DFT results

1. Ca1 Co2 O4 (space group #62): perturbation theory (r2SCAN) electronic permittivity, as AMSET was given it 7.5
2. Mg1 Se3 Zn2 (space group #36), temperature: 900, bands: hse06, carriers: electrons, doping: 19: perturbation theory (r2SCAN) electronic permittivity, as AMSET was given it 5.5
3. tetradymite-type Bi₂Te₂Se (space group #166): perturbation theory (r2SCAN) electronic permittivity, as AMSET was given it 19.8
4. Ru1 Si2 (space group #64): perturbation theory (r2SCAN) electronic permittivity, as AMSET was given it 17.9
5. As1 Ba3 P2 (space group #189): perturbation theory (r2SCAN) electronic permittivity, as AMSET was given it 7.1
6. ordered Mg₀.₅Cd₀.₅GeP₂ (space group #82): perturbation theory (r2SCAN) electronic permittivity, as AMSET was given it 9.5
7. ZnSbO2Cl (space group P21/m): perturbation theory (r2SCAN) electronic permittivity, as AMSET was given it 4.5
8. In2 Se6 Zn3 (space group #146): perturbation theory (r2SCAN) electronic permittivity, as AMSET was given it 6.6
9. Au3 La3 Sb4 (space group #220): perturbation theory (r2SCAN) electronic permittivity, as AMSET was given it 22.7
10. Ag1 In1 S4 Zn2 (space group #82), temperature: 600, bands: hse06, carriers: electrons, doping: 19: perturbation theory (r2SCAN) electronic permittivity, as AMSET was given it 6.0
11. ordered ZnSiAs₀.₅P₁.₅ (space group #5): perturbation theory (r2SCAN) electronic permittivity, as AMSET was given it 9.8
12. Ca1 Mg5 O6 (space group #12), temperature: 900, bands: hse06, carriers: electrons, doping: 19: perturbation theory (r2SCAN) electronic permittivity, as AMSET was given it 3.2
13. S1 Se2 Zn3 (space group #9): perturbation theory (r2SCAN) electronic permittivity, as AMSET was given it 6.1
14. Ba1 S4 Sn3 (space group #14), temperature: 900, bands: hse06, carriers: holes, doping: 19: perturbation theory (r2SCAN) electronic permittivity, as AMSET was given it 9.1
15. Ba1 Ca1 Sn1 (space group #62), temperature: 900, bands: hse06, carriers: electrons, doping: 19: perturbation theory (r2SCAN) electronic permittivity, as AMSET was given it 14.2
16. ordered Mg₀.₅Hg₀.₂₅Cd₀.₂₅S (space group #121): perturbation theory (r2SCAN) electronic permittivity, as AMSET was given it 5.0
17. AgCd2GaTe4 (space group I-42m): perturbation theory (r2SCAN) electronic permittivity, as AMSET was given it 8.5
18. Ge1 In2 N4 Zn1 (space group #121): perturbation theory (r2SCAN) electronic permittivity, as AMSET was given it 7.0
19. BaCuCl3 (space group Cmcm), temperature: 900, bands: hse06, carriers: electrons, doping: 19: perturbation theory (r2SCAN) electronic permittivity, as AMSET was given it 3.6
20. In1 Sn1 Te3 (space group #148), temperature: 900, bands: hse06, carriers: electrons, doping: 19: perturbation theory (r2SCAN) electronic permittivity, as AMSET was given it 12.8
21. LaAsP4 (space group P21/m): perturbation theory (r2SCAN) electronic permittivity, as AMSET was given it 11.3
22. ordered Mg₀.₄Hg₀.₂Zn₀.₄Se (space group #5), temperature: 900, bands: hse06, carriers: electrons, doping: 19: perturbation theory (r2SCAN) electronic permittivity, as AMSET was given it 5.9
23. ordered Mg₀.₂₅Cd₀.₅Zn₀.₂₅Te (space group #82): perturbation theory (r2SCAN) electronic permittivity, as AMSET was given it 6.8
24. alpha-ZnP2 (space group P43212): perturbation theory (r2SCAN) electronic permittivity, as AMSET was given it 9.0